Q: What does RPBE on rescaled rev-vdW-DF2 geometries give for outward diffusion of S at the Nb(110) surface (1.6 S atoms/nm², from its most stable site up to 2.15 Å deep to that on the surface) (remark: not checked against measurements; a host atom moved far off its site)?
A: The overall barrier height excluding zero-point energy is 0.20 eV.

Task: estimate the r2SCAN+rVV10 on rescaled rev-vdW-DF2 geometries result for inward Si diffusion at the ε-TaN(10-11) surface with N termination (Si coverage 1.2 nm⁻², inward, lowest-energy surface site → lowest-energy site at 2.15–4.3 Å depth) (remark: not checked against measurements; the saddle leads to a state with a displaced host atom).
Answer: overall barrier height excluding zero-point energy 8.91 eV

Task: estimate the BEEF-vdW on rescaled rev-vdW-DF2 geometries result for diffusion of subsurface O toward the Si/Ti-terminated Ti5Si3(0001) surface (O coverage 4.2 nm⁻² (2 per cell), least strongly bound atom, lowest-energy site at depth 2.15–4.3 Å → lowest-energy subsurface site at depth ≤ 2.15 Å, others stay on the surface) (remark: not checked against measurements; run without spin, though it may be magnetic).
Answer: overall barrier height excluding zero-point energy 2.90 eV

Q: What does rev-vdW-DF2//r2SCAN+rVV10 give for the etch step *RhBr2 + *Br → RhBr3(g) (the Rh is an adatom, and takes Br from the terrace) on Rh(111) + 4.0 Br nm⁻² (terrace) (0.99 nm² surface cell) (remark: not checked against measurements; a higher saddle may lie on the way; its electronic state is in doubt; r2SCAN+rVV10's magnetism here may be an artefact; the open-shell product is less sure; the saddle may be that of another motion)?
A: The effective barrier including desorption, defined as the largest rise from any state to a later state is 5.04 eV.

Task: estimate the RPBE//r2SCAN+rVV10 result for the reaction O-H* + Sn(iPr)(NMe2)3 → O-Sn(iPr)(NMe2)2* + HNMe2 (first ligand exchange) on α-cristobalite SiO2(101) at a hydroxyl coverage of 4.9 nm⁻² (one OH per silanol Si) (1.63 nm² supercell) (remark: r2SCAN+rVV10 missed its lab check on barriers; no saddle was found; other bonds change too; the barrier from the intact adsorbed state is unknown).
Answer: overall barrier for reaction and desorption, taken as the largest uphill energy difference from any earlier to any later state 0.00 eV

Task: estimate the r2SCAN+rVV10 result for the ligand transfer F* + BCl3 → Cl* + BFCl2, which hands Cl to a top Sn atom (originally bonded to 6 F; already with 2 Cl in place of as many F) on (001) facet of SnF4 (1.65 nm² surface cell) (remark: this method missed its lab check on barriers; includes a rearrangement after desorption).
Answer: effective barrier including desorption, defined as the largest rise from any state to a later state 0.60 eV

Task: estimate the r2SCAN+rVV10 on rescaled rev-vdW-DF2 geometries result for sulfur diffusion toward the stepped Ir(211) surface from below (θ_S = 1.4 nm⁻², IS: lowest subsurface minimum at depth ≤ 2.15 Å, FS: lowest on-surface minimum) (remark: not checked against measurements; a host atom moved far off its site; the saddle leads to a state with a displaced host atom).
Answer: overall barrier height excluding zero-point energy 0.22 eV

Q: What does RPBE on rescaled rev-vdW-DF2 geometries give for outward N diffusion at Cu(100) (N adlayer at 5.1 at./nm² (3 at./cell), only the most weakly held atom starting below the surface, from its energetically preferred site within a depth of 2.15 Å to its preferred surface site) (remark: not checked against measurements)?
A: The overall barrier height excluding zero-point energy is 0.48 eV.

Task: estimate the BEEF-vdW on rescaled rev-vdW-DF2 geometries result for inward diffusion of N at the Al-terminated γ-TiAl(110) surface (indices of the four-atom cell, the most weakly bound atom of an adsorbed layer of 4.4 N atoms/nm² (3 per cell), with the others left on the surface, from its most stable site on the surface to that up to 2.15 Å deep) (remark: not checked against measurements; the shallow and deep sites lie at nearly one depth).
Answer: overall barrier height excluding zero-point energy 0.89 eV

Q: What does r2SCAN+rVV10 give for the reaction O-H* + (O)2Hf(NEtMe)2* → (O)3Hf(NEtMe)* + HNEtMe (later ligand exchange; following O-H* + Hf(NEtMe)4 → O-Hf(NEtMe)3* + HNEtMe and then O-H* + O-Hf(NEtMe)3* → (O)2Hf(NEtMe)2* + HNEtMe; the grafted Hf is bonded to three O of the surface) on hydroxylated m-HfO2(-111) with 2.3 terminal and 2.3 bridging OH groups per nm² (1.31 nm² surface cell) (remark: this method missed its lab check on barriers; a lower path may exist; the path ends above the lowest product, and the step's own rise may be far lower)?
A: The energetic span of the reaction path, desorption included (largest rise from any state to a later one) is 2.48 eV.

Task: estimate the BEEF-vdW on rescaled rev-vdW-DF2 geometries result for F diffusion into the W(100) surface (fluorine at 1.2 atoms per nm², moving from its lowest energy minimum at depths up to 2.15 Å to its lowest at depths of 2.15 to 4.3 Å) (remark: not checked against measurements).
Answer: overall barrier height excluding zero-point energy 0.79 eV

Task: estimate the RPBE//r2SCAN+rVV10 result for the ligand transfer F* + HBr → Br* + HF, which hands Br to a top Hf atom (originally bonded to 6 F) on (100) facet of HfF4 (1.52 nm² surface cell) (remark: r2SCAN+rVV10 missed its lab check on barriers; a lower path may exist; a more strongly bound state lies off this path).
Answer: effective barrier including desorption, defined as the largest rise from any state to a later state 0.53 eV

Task: estimate the rev-vdW-DF2//r2SCAN+rVV10 result for the ligand transfer F* + Ga(NMe2)3 → NMe2* + GaF(NMe2)2, which hands NMe2 to a top Zr atom (originally bonded to 6 F) on β-ZrF4 (100) facet (1.54 nm² surface cell) (remark: r2SCAN+rVV10 missed its lab check on barriers; a lower path may exist; a more strongly bound state lies off this path).
Answer: effective barrier including desorption, defined as the largest rise from any state to a later state 1.47 eV

Q: What does RPBE on rescaled rev-vdW-DF2 geometries give for S diffusion into the Si-terminated MnP-type RhSi(011) surface (lattice parameters b < a < c, 1.3 S atoms per nm², most stable surface site → most stable site 0–2.15 Å deep) (remark: not checked against measurements; the saddle leads to a state with a displaced host atom)?
A: The overall barrier height excluding zero-point energy is 3.84 eV.

Q: What does rev-vdW-DF2 give for inward diffusion of O at the Si-terminated ZrSi2(021) surface (axes c < a < b, the most weakly bound atom of an adsorbed layer of 4.9 O atoms/nm² (3 per cell), with the others left on the surface, from its most stable site up to 2.58 Å deep to that 2.58 to 5.16 Å deep) (remark: not checked against measurements)?
A: The overall barrier height excluding zero-point energy is 1.25 eV, the ZPE correction to the activation energy is -0.02 eV and the pre-exponential factor k_0 of the rate coefficient at 300 °C is 7.3e+12 s⁻¹.

Task: estimate the HSE06-D3(BJ)//r2SCAN+rVV10 result for the etch step *SbH2 + *SbH → *Sb + SbH3(g) (SbH3 forming from SbH2 and a neighbouring SbH; once the site has reacted with 3 HBr) on bare GaSb(110) (1.58 nm² cell) (remark: not checked against measurements; a better way to the gas may need less; a higher saddle may lie on the way; includes a rearrangement after desorption; other bonds change too; the initial surface may have a lower form; the path doesn't form the gaseous product).
Answer: overall reaction barrier, taken as the greatest climb from any state to a later one on the energy profile including desorption 2.31 eV

Task: estimate the HSE06-D3(BJ)//r2SCAN+rVV10 result for the etch step (*As)2(*AsF)InF → the surface without it + InF(g) (InF leaving; once the site has reacted with 1 F2) on bare InAs(110) surface (1.57 nm² surface cell) (remark: not checked against measurements; a higher saddle may lie on the way; a spin crossing wasn't calculated; it's only for a move to another site; the saddle may be that of another motion).
Answer: effective barrier including desorption, defined as the largest rise from any state to a later state 2.60 eV

Task: estimate the rev-vdW-DF2 result for inward transport of atomic nitrogen at the IrSi (011) facet terminated by silicon (lattice parameters ordered b < a < c, most weakly bound atom from the N adlayer of 5.1 atoms nm⁻² (4 per cell), remaining adatoms untouched on the surface, moving from its lowest-energy surface site down to its lowest-energy site at 0–2.15 Å depth) (remark: not checked against measurements; the layer reconstructs the surface, and other reconstructions may be lower; metastable, as a structure with two adatoms bonded lies lower; a whole plane shifted sideways, so it may depend on the slab's size; the saddle leads to a state with another adatom moved).
Answer: overall barrier height excluding zero-point energy 2.37 eV, ZPE correction to the activation energy -0.01 eV and pre-exponential factor k_0 of the rate coefficient at 300 °C 6.9e+12 s⁻¹

Q: What does RPBE//r2SCAN+rVV10 give for the etch step (*F)(*O)2(*OH)GaF2 → the surface without it + GaF3(g) (GaF3 leaving; once the site has reacted with 3 HF) on clean (010)-oriented β-Ga2O3 surface (1.37 nm² surface cell) (remark: not checked against measurements; it's only for a move to another site; other bonds change too; the saddle may be that of another motion; the surface is metastable, as it has a lower form)?
A: The overall reaction barrier, taken as the greatest climb from any state to a later one on the energy profile including desorption is 1.74 eV.

Task: estimate the RPBE//r2SCAN+rVV10 result for the reaction OH* + phenol → OPh* + H2O (surface group's replacement) on hydroxylated bixbyite In2O3(111) surface with a bridging OH density of 3.4 nm⁻² (1.78 nm² surface cell) (remark: not checked against measurements; no saddle was found; the barrier from the intact adsorbed state is unknown; the product isn't quite the equation's).
Answer: energetic span of the reaction path, desorption included (largest rise from any state to a later one) 0.43 eV

Task: estimate the rev-vdW-DF2//r2SCAN+rVV10 result for the ligand transfer F* + SiF3Cl → Cl* + SiF4, which hands Cl to a top Zn atom (originally bonded to 4 F and 1 O) on fluorinated w-ZnO(10-10) (11.9 F/nm²) (1.34 nm² surface cell) (remark: r2SCAN+rVV10 missed its lab check on barriers; a higher saddle may lie on the way; other bonds change too; the product has a lower form; the saddle covers only a later part of the step; the saddle may be that of another motion; the surface is metastable, as it has a lower form).
Answer: effective barrier including desorption, defined as the largest rise from any state to a later state 0.51 eV

Task: estimate the HSE06-D3(BJ)//r2SCAN+rVV10 result for the ligand transfer F* + HCOOH → HCOO* + HF, which hands HCOO to a top Al atom (originally bonded to 4 F and 2 O) on a-AlOF (1.39 nm² surface cell) (remark: r2SCAN+rVV10 missed its lab check on barriers; a higher saddle may lie on the way; one site of one small amorphous model; other bonds change too; the barrier may be largely the molecule's release from another site; the product has a lower form; the starting site has a lower form).
Answer: effective barrier including desorption, defined as the largest rise from any state to a later state 3.27 eV

Q: What does HSE06-D3(BJ)//r2SCAN+rVV10 give for the etch step *OH + *OH → *O + H2O(g) (H2O forming from OH and a neighbouring OH; once the site has reacted with 2 HBr) on Y2O3(111) (bixbyite, Ia-3, clean surface) (1.94 nm² surface cell) (remark: not checked against measurements; a better way to the gas may need less; the initial surface may have a lower form; the saddle may be that of another motion)?
A: The overall reaction barrier, taken as the greatest climb from any state to a later one on the energy profile including desorption is 3.45 eV.

Q: What does RPBE//r2SCAN+rVV10 give for the ligand transfer F* + HBr → Br* + HF, which hands Br to a top Ca atom (originally bonded to 7 F) on (111) facet of CaF2 (1.52 nm² surface cell) (remark: r2SCAN+rVV10 missed its lab check on barriers; a barrierless path may exist; a higher saddle may lie on the way; a more strongly bound state lies off this path; the saddle covers only a later part of the step)?
A: The effective barrier including desorption, defined as the largest rise from any state to a later state is 0.16 eV.